DFT results

According to r2SCAN, an O atom (bonded to 2 Ga and 1 Zn; 2.57 Å from the defect) at an O vacancy holding one H (charge +1; as H on metal; the missing O was bonded to 1 Ga and 2 Zn; nearest metals Ga at 1.7 Å, Zn at 2.0 Å, Ga at 3.0 Å, Zn at 3.1 Å and Ga at 3.7 Å) in amorphous InGaZnO4 with a low mass density of 5.53 g cm⁻³ (remark: not checked against measurements; a learned potential made the glass; without the cell's charged background, about 0.2 eV higher per unit of positive charge; with the core hole its sign may differ) has an initial-state O 1s binding-energy shift (relative to its element's mean in the defect-free film) of 0.00 eV and an initial-state O 1s binding-energy shift (relative to the same atom without the defect) of 0.02 eV.
According to r2SCAN, an O atom (bonded to 4 Zn; 3.68 Å from the defect) at interstitial H (charge +1; as a hydroxyl; nearest metals Zn at 2.5 Å, In at 2.6 Å, Zn at 2.6 Å, Zn at 2.6 Å and Zn at 2.6 Å) in amorphous oxide of In and Zn in the atomic ratio 1:3 (remark: not checked against measurements; a learned potential made the glass; without the cell's charged background, about 0.2 eV higher per unit of positive charge; with the core hole its sign may differ) has an initial-state O 1s binding-energy shift (relative to its element's mean in the defect-free film) of -0.03 eV and an initial-state O 1s binding-energy shift (relative to the same atom without the defect) of 0.04 eV.
According to r2SCAN, an O atom (of a hydroxyl; neighbours In at 2.13 Å (which has 5 O), In at 2.37 Å (5 O), In at 2.45 Å (6 O); H at 0.980 Å; 0.98 Å from the defect) at interstitial H (charge -1; as a hydroxyl; nearest metals In at 2.4 Å, Zn at 2.5 Å, In at 2.5 Å, In at 2.8 Å and In at 2.9 Å) in amorphous In-Ga-Zn-O (In:Ga:Zn = 4:1:1) (remark: not checked against measurements; a learned potential made the glass; metals trap two of the electrons, and in HSE06 such forms are almost never as stable as charge +1; includes a lasting rearrangement of the glass; without the cell's charged background, about 0.2 eV higher per unit of positive charge; with the core hole its sign may differ) has an initial-state O 1s binding-energy shift (relative to its element's mean in the defect-free film) of 0.65 eV and an initial-state O 1s binding-energy shift (relative to the same atom without the defect) of 0.23 eV.
At the r2SCAN level, an O atom (bonded to 2 In and 1 Ga; 3.78 Å from the defect) at interstitial H (charge -1; as a hydroxyl; nearest metals In at 2.6 Å, In at 2.6 Å, In at 2.7 Å, Ga at 2.8 Å and Ga at 2.9 Å) in amorphous oxide of In and Ga in the atomic ratio 3:1 (remark: not checked against measurements; a learned potential made the glass; it may ionize in a larger cell; metals trap two of the electrons, and in HSE06 such forms are almost never as stable as charge +1; without the cell's charged background, about 0.2 eV higher per unit of positive charge; with the core hole its sign may differ) shows an initial-state O 1s binding-energy shift (relative to its element's mean in the defect-free film) of -0.23 eV and an initial-state O 1s binding-energy shift (relative to the same atom without the defect) of 0.17 eV.
At the r2SCAN level, an O atom (bonded to 2 In, 1 Ga and 1 Zn; 3.30 Å from the defect) at an O vacancy holding one H (charge +1; as H on metal; the missing O was bonded to 3 Ga; nearest metals Ga at 1.8 Å, Ga at 2.0 Å, Ga at 2.2 Å, Ga at 3.1 Å and Zn at 3.1 Å) in amorphous In-Ga-Zn-O (In:Ga:Zn = 1:4:1) (remark: not checked against measurements; a learned potential made the glass; without the cell's charged background, about 0.2 eV higher per unit of positive charge; with the core hole its sign may differ) shows an initial-state O 1s binding-energy shift (relative to its element's mean in the defect-free film) of 0.24 eV and an initial-state O 1s binding-energy shift (relative to the same atom without the defect) of 0.00 eV.
At the r2SCAN level, an O atom (bonded to 2 In and 1 Ga; 3.95 Å from the defect) at interstitial H (charge +1; as a hydroxyl; nearest metals Ga at 2.3 Å, In at 2.5 Å, In at 2.5 Å, Ga at 2.7 Å and Ga at 2.9 Å) in amorphous oxide of In and Ga in the atomic ratio 1:2 (remark: not checked against measurements; a learned potential made the glass; without the cell's charged background, about 0.2 eV higher per unit of positive charge; with the core hole its sign may differ) shows an initial-state O 1s binding-energy shift (relative to its element's mean in the defect-free film) of -0.44 eV and an initial-state O 1s binding-energy shift (relative to the same atom without the defect) of 0.20 eV.
According to r2SCAN, an O atom (bonded to 1 In, 1 Ga and 1 Zn; 2.96 Å from the defect) at an O vacancy holding one H (charge +1; as H on metal; the missing O was bonded to 2 In and 2 Zn; nearest metals Zn at 2.0 Å, In at 2.2 Å, In at 2.2 Å, Zn at 2.5 Å and Zn at 3.5 Å) in amorphous In-Ga-Zn-O (In:Ga:Zn = 2:1:1) (remark: not checked against measurements; a learned potential made the glass; without the cell's charged background, about 0.2 eV higher per unit of positive charge; with the core hole its sign may differ) has an initial-state O 1s binding-energy shift (relative to its element's mean in the defect-free film) of -0.17 eV and an initial-state O 1s binding-energy shift (relative to the same atom without the defect) of 0.22 eV.
At the r2SCAN level, an O atom (bonded to 2 In and 1 Ga; 3.38 Å from the defect) at interstitial H (charge +1; as a hydroxyl; nearest metals In at 2.6 Å, In at 2.6 Å, In at 2.7 Å, In at 3.1 Å and In at 3.3 Å) in amorphous In-Ga-Zn-O (In:Ga:Zn = 3:1:2) (remark: not checked against measurements; a learned potential made the glass; without the cell's charged background, about 0.2 eV higher per unit of positive charge; with the core hole its sign may differ) shows an initial-state O 1s binding-energy shift (relative to its element's mean in the defect-free film) of -0.27 eV and an initial-state O 1s binding-energy shift (relative to the same atom without the defect) of 0.04 eV.
At the r2SCAN level, an O atom (bonded to 1 In, 1 Ga and 2 Zn; 3.61 Å from the defect) at interstitial H (charge +1; as a hydroxyl; nearest metals Ga at 2.4 Å, In at 2.5 Å, Ga at 2.5 Å, Zn at 2.6 Å and Ga at 2.9 Å) in amorphous In-Ga-Zn-O (In:Ga:Zn = 2:2:1) (remark: not checked against measurements; a learned potential made the glass; without the cell's charged background, about 0.2 eV higher per unit of positive charge; with the core hole its sign may differ) shows an initial-state O 1s binding-energy shift (relative to its element's mean in the defect-free film) of 0.44 eV and an initial-state O 1s binding-energy shift (relative to the same atom without the defect) of 0.09 eV.
According to r2SCAN, an O atom (bonded to 4 In; 3.09 Å from the defect) at interstitial H (charge +1; as a hydroxyl; nearest metals Zn at 2.4 Å, Zn at 2.5 Å, In at 2.6 Å, In at 2.7 Å and In at 2.9 Å) in amorphous oxide of In and Zn in the atomic ratio 2:1 (remark: not checked against measurements; a learned potential made the glass; without the cell's charged background, about 0.2 eV higher per unit of positive charge; with the core hole its sign may differ) has an initial-state O 1s binding-energy shift (relative to its element's mean in the defect-free film) of 0.45 eV and an initial-state O 1s binding-energy shift (relative to the same atom without the defect) of 0.08 eV.
At the r2SCAN level, an O atom (bonded to 1 In and 3 Zn; 2.73 Å from the defect) at an O vacancy holding two H (charge 0; as two H on metals; the missing O was bonded to 1 In and 3 Zn; nearest metals Zn at 2.0 Å, Zn at 2.1 Å, In at 2.4 Å, Zn at 2.6 Å and Zn at 2.6 Å) in amorphous oxide of In and Zn in the atomic ratio 1:5 (remark: not checked against measurements; a learned potential made the glass; with the core hole its sign may differ) shows an initial-state O 1s binding-energy shift (relative to its element's mean in the defect-free film) of 0.12 eV and an initial-state O 1s binding-energy shift (relative to the same atom without the defect) of -0.12 eV.
At the r2SCAN level, an O atom (bonded to 3 In; 2.89 Å from the defect) at interstitial H (charge -1; as H on metal; nearest metals In at 1.8 Å, In at 2.0 Å, In at 2.8 Å, In at 3.2 Å and In at 3.3 Å) in non-crystalline In2O3 (remark: not checked against measurements; a learned potential made the glass; usually not the lowest form at this charge; without the cell's charged background, about 0.2 eV higher per unit of positive charge; with the core hole its sign may differ) shows an initial-state O 1s binding-energy shift (relative to its element's mean in the defect-free film) of 0.12 eV and an initial-state O 1s binding-energy shift (relative to the same atom without the defect) of -0.01 eV.